Computed values

Q: What does harmonic transition-state theory on RPBE//rev-vdW-DF2 give for IrCl* + H* → Ir* + HCl* on IrAl(110) (mixed Al/Ir termination)?
A: The log10(k$_{f}$/s⁻¹) at 200 °C, per site at unit coverages is -6.6, the log10(k$_{f}$/s⁻¹) at 300 °C, per site at unit coverages is -3.1, the log10(k$_{f}$/s⁻¹) at 400 °C, per site at unit coverages is -0.6 and the log10(k$_{rev}$/s⁻¹) at 300 °C, per site at unit coverages is 12.2.